Calculated properties

a-HfO₂ with an OH site density of 6.7 sites/nm², trichloro(cyclopentadienyl)hafnium adsorbed on a full inhibitor layer of acetic acid (bound by AcOH + OH* → C2H3O2* + H2O; 6.7 per nm²), less one molecule per cell,, 1.19 nm² supercell by transition-state theory on rev-vdW-DF2//r2SCAN+rVV10 (remark: not checked against measurements; one patch of a glass that a learned potential made; with estimated vibrations) => Arrhenius activation energy of molecular desorption at 250 °C 0.99 eV, log10 of the molecular desorption rate constant in s⁻¹ at 150 °C 6.9, log10 of the molecular desorption rate constant in s⁻¹ at 250 °C 9.2, log10 of the molecular desorption rate constant in s⁻¹ at 350 °C 10.7
amorphous SiO2 with 4.1 OH per nm², H2O adsorbed on a full inhibitor layer of trimethoxy(phenyl)silane (bound by SiPh(OMe)3 + H* → SiC8H11O2* + CH4O; 2.1 per nm²), 1.45 nm² cell by transition-state theory on rev-vdW-DF2//r2SCAN+rVV10 (remark: r2SCAN+rVV10 missed its lab check on layers' densities and losses; one patch of a glass that a learned potential made; the slab has a lower form) => Arrhenius activation energy of molecular desorption at 250 °C 0.57 eV, log10 of the molecular desorption rate constant in s⁻¹ at 150 °C 9.7, log10 of the molecular desorption rate constant in s⁻¹ at 250 °C 11.0, log10 of the molecular desorption rate constant in s⁻¹ at 350 °C 11.9, log10 of the molecular desorption rate constant in s⁻¹ at 450 °C 12.5
bare Ru(0001) surface, bis(ethylcyclopentadienyl)ruthenium adsorbed on a full inhibitor layer of (3-aminopropyl)triethoxysilane (bound by APTES → SiC9H22NO3* + ½ H2; 1.3 per nm²), 1.57 nm² supercell by transition-state theory on r2SCAN+rVV10 (remark: not checked against measurements; with estimated vibrations) => Arrhenius activation energy of molecular desorption at 250 °C 0.87 eV, log10 of the prefactor of molecular desorption in s⁻¹ at 250 °C 18.2, log10 of the molecular desorption rate constant in s⁻¹ at 150 °C 7.8, log10 of the molecular desorption rate constant in s⁻¹ at 250 °C 9.9, log10 of the molecular desorption rate constant in s⁻¹ at 350 °C 11.2
bare W(110) surface, Mo(CO)6 adsorbed on a full inhibitor layer of (dimethylamino)dimethyl(octyl)silane (bound by SiMe2(nOct)(NMe2) → SiC11H26N* + CH3*; 1.3 per nm²), 1.48 nm² supercell by transition-state theory on optB88-vdW//r2SCAN+rVV10 (remark: not checked against measurements; it binds more strongly between the inhibitors; with estimated vibrations) => Arrhenius activation energy of molecular desorption at 250 °C 0.73 eV, log10 of the molecular desorption rate constant in s⁻¹ at 150 °C 7.7, log10 of the molecular desorption rate constant in s⁻¹ at 250 °C 9.4, log10 of the molecular desorption rate constant in s⁻¹ at 350 °C 10.5
bare (100) face of TiN, MoCl5 adsorbed on a full inhibitor layer of acetone (bound by acetone → C3H5O* + ½ H2; 3.4 per nm²), 1.78 nm² supercell by transition-state theory on r2SCAN+rVV10 (remark: not checked against measurements; with estimated vibrations) => Arrhenius activation energy of molecular desorption at 400 °C 2.87 eV, log10 of the prefactor of molecular desorption in s⁻¹ at 400 °C 19.3, log10 of the molecular desorption rate constant in s⁻¹ at 250 °C -8.4, log10 of the molecular desorption rate constant in s⁻¹ at 400 °C -2.2, log10 of the molecular desorption rate constant in s⁻¹ at 550 °C 1.7